DFT results

Calculations on Ti3ReNi2 in P4/mmm with HSE (remark: without LO-TO splitting) yield a highest zone-center phonon of 335 cm⁻¹. With PET-OMat-S+D3(BJ) (machine-learned potential), we obtain for CaHgSe2 in R-3m (remark: without LO-TO splitting) a highest zone-center phonon of 184 cm⁻¹. With r²SCAN, we obtain for Al6GaP3As4 in R3m (remark: without LO-TO splitting) a highest zone-center phonon of 461 cm⁻¹. Calculations on cubic ScHfAl$_4$ in F$\bar{4}$3m, no. 216 with LAK yield a formation energy of -0.5 eV per atom.